At the GGA-PBEsol level, alpha-quartz SiO2 in P3_221, no. 154 shows a ρ of 2.578 g cm⁻³, an average nearest-neighbor distance of 1.621 Å, a lattice constant a of 4.958 Å, a c lattice constant of 5.452 Å and a mean bond length between the Si site and its 4 nearest neighbours of 1.623 Å. In the lab, SiO2 (P3221) shows a density of 2.65 g/cm³ (β-quartz (low-temperature, trigonal), 298 K) and a = 4.91, c = 5.371 Å (α-quartz, natural mineral, XRD Rietveld).
According to r2SCAN meta-GGA, ZrHfSrBaO6 in P2/m, no. 10 (under 8 GPa pressure) has a volume per atom of 13.7 Å³/atom.
According to SevenNet-l3i5 (machine-learned potential), ZnSiN2 in R3m, no. 160 (remark: without LO-TO splitting) has a highest-frequency Γ mode without LO–TO splitting of 1022 1/cm.
At the PET-OMat-S (machine-learned potential) level, TaVTe4 in P2/m, no. 10 (remark: doubtful: it relaxed to a cell whose proportions differ from the given one's by over 8%) shows a volume per atom of 29.1 Å³/atom.